HISS gives mercury incorporated on the gallium sublattice in beta-Ga2O3 (Ga site, CN = 6 (O), d_avg = 2.00 Å, M = 2 μB (q = +1), 1 μB (q = 0)) (remark: such values missed their lab check) an emission linewidth at 0 K for electron capture by the +1 charge state of 0.48 eV.

rev-vdW-DF2 gives the reaction Ru(chd)(CO)3* → Ru(CO)3* + chd* on Ru(10-15) (chd: 1,3-cyclohexadiene) (remark: it probably has a faster way to split; DFT didn't follow the whole path) a dTS(Ru-C), breaking bond of 2.18 Å, an abs(ν_imag) at the TS, rigid slab of 50 cm-1, a net atomic Bader charges summed over the adsorbate in the transition state of -1.68 e and a ZPE correction to Ea,fwd of -0.12 eV.

ωB97M-V/SMD//B3LYP-D4 gives the first transition state in the aqueous cleavage of the Si-C bond of Si(OH)3-CH2SiH3 (a cluster model of SiC or SiCO) by F⁻ (6 further explicit waters, etchant at 1 mol/L, associative path; at this point: Si-F forms) a Si–C(leaving group) Wiberg bond index of 0.77, a q_IAO(central Si) of 1.80 e, an IAO charge on the leaving C of -1.12 e and a Wiberg bond index of the forming Si–F bond of 0.21.

As measured, CdSe (P63mc) has a defect level above the valence band of 0.64 eV (for Cu, acceptor, on Cd site) and a defect level above the valence band of 0.6 eV (for Cu, acceptor). DFT-HSE06 predicts that copper incorporated on the cadmium sublattice in wurtzite CdSe (remark: spin-orbit coupling matters here, and is left out; less sure for a partly filled d or f shell; this method missed its lab check) has a (0/1-) level relative to the valence band maximum of 0.65 eV and a (0/1-) level's depth below the conduction band minimum of 0.93 eV.

DFT-r2SCAN predicts that a Zn atom (bonded to 4 O; 3.62 Å from the defect) at an O vacancy holding one H (charge -1; as H on metal; the missing O was bonded to 2 In and 2 Zn; nearest metals Zn at 2.0 Å, In at 2.1 Å, In at 2.3 Å, Zn at 2.4 Å and Ga at 2.7 Å) in amorphous multicomponent oxide with In, Ga and Zn cations in a mole ratio of 2:1:2 (remark: such values missed their lab check; a learned potential made the glass; it may ionize in a larger cell; metals trap two of the electrons, and in HSE06 such forms are almost never as stable as charge +1; the sign means little, as η is near 1) has a C_Q(⁶⁷Zn) of 28.9 MHz and a quadrupole asymmetry parameter η of 0.92.

r2SCAN-D4//ωB97X-D3(BJ) gives the gas-phase dissociative electron attachment e⁻ + WCp2H2 → WCp2H⁻ + H (remark: not checked against measurements) a thermochemical threshold at 0 K of 2.48 eV.

DFT-HSE06 predicts that V_O near the m-ZrO2(001)/a-SiO2 interface (in monoclinic ZrO2, 1.5 Å from interface 1, at a 3-Zr coordinated site) (remark: one site in one model) has a net spin magnetic moment in charge state -1 of 1 μB, a shortest distance between Zr atoms on opposite sides of the vacancy, charge state -1 of 3.34 Å and a Hirshfeld spin moment of the Zr atom carrying the most spin, charge state -1 of 0.72 μB.

r2SCAN on HSE06 geometries predicts that the phosphorus–fluorine complex (P_Si–F_i) in alpha-quartz SiO2 (charge +1, spin 1/2, about C1 symmetry, nucleus: O with 2 Si at 1.63 to 1.65 Å, 2.18 Å from the atom with the most spin) (remark: HSE06, which gave the structure, may spread the hole too far) has a ¹⁷O NQCC of -4.08 MHz and a Voronoi spin population of the atom of 0.209 electrons.